According to PBE, the (100) surface of TiTaRu2 (Pmma) (6.7 Å film) has a WF of 4.56 eV.
At the optB88-vdW level, a sheet of ZrTiSe2Te2 (Pm) (2 layers) (remark: doubtful) shows a WF of 5.10 eV.
According to r2SCAN, a two-dimensional crystal of C (#166) (1-layer) (remark: doubtful) has a WF of 4.28 eV. Experiment gives C (graphene) a work function of 4.5 eV (monolayer, neutral graphene).
At the PBE level, a ZrC(11$\bar{2}$0) slab (#160) (8.2 Å slab) shows a WF of 3.27 eV. When ZrC (Fm-3m) is measured, the work function is 3.8 eV.
At the PBE level, the (111) surface of L12 Fe3Pt (Pm-3m) (8.6 Å film) shows a WF of 4.81 eV.
According to WC, a two-dimensional crystal of ZnSiTe$_3$ (#160) (1-layer) (remark: doubtful) has a WF of 4.69 eV.
At the r2SCAN level, a B27 TiSi(001) slab (10.0 Å slab) shows a WF of 4.12 eV.
According to PBEsol, La2HgPbSi2(0 1 0) (Imm2, orthorhombic) (6.8 Å thick film) has a WF of 3.21 eV.
According to r²SCAN+SOC, a PtNiSi$_2$(010) slab (#26) (5.8 Å slab) has a WF of 4.78 eV.
According to MS2, an AgAl(11$\bar{2}$0) slab (#187) (10.2 Å slab) has a WF of 4.09 eV.
At the PBE level, the (100) surface of MoGeSi (I4mm) (8.2 Å film) shows a WF of 4.71 eV.
According to PBEsol, the (010) surface of PtNiGe2 (Pmc21) (12.1 Å film) has a WF of 4.80 eV.
According to PBE, a (110)-oriented film of NaLiGaH$_2$ (≈8-Å-thick layer with the outermost Na substituted by Ag, indices in the ordered crystal's lattice basis) has a WF of 3.36 eV.
According to PBEsol, a Hf$_2$ZrC$_3$(10$\bar{1}$0) slab (#164) (11.3 Å slab) has a WF of 3.87 eV.
At the PBEsol level, a La$_2$PtAuAl$_6$(010) slab (#8) (8.7 Å slab) shows a WF of 4.03 eV.
According to PBEsol, a Fe$_3$Co$_2$Al(110) slab (#123) (3.9 Å slab) has a WF of 4.78 eV.
According to PBE, a zinc-blende InBi(110) slab (19.4 Å slab) has a WF of 4.13 eV.
According to MS2, a (11$\bar{2}$0)-oriented film of CaAlSi (≈10-Å-thick layer with the outermost Ca substituted by Ba, indices in the ordered crystal's lattice basis) has a WF of 3.27 eV.
According to PBEsol, the (100) surface of TaNbN2 (Imm2) (10.1 Å film) has a WF of 4.82 eV.
At the PBE level, a ZrTiGe$_2$Si$_2$(110) slab (#22) (4.4 Å slab) shows a WF of 3.63 eV.
According to PBE, a ZrTa(010) slab (#65) (7.2 Å slab) has a WF of 4.26 eV.
According to PBE, a TiTaAl$_4$(010) slab (#38) (3.9 Å slab) has a WF of 4.16 eV.
At the LDA level, a Pb$_3$Si$_5$(11$\bar{2}$0) slab (#160) (10.7 Å slab) shows a WF of 4.66 eV.
According to PBEsol, the (110) surface of B2 CoAl (Pm-3m) (10.0 Å film) has a WF of 4.95 eV.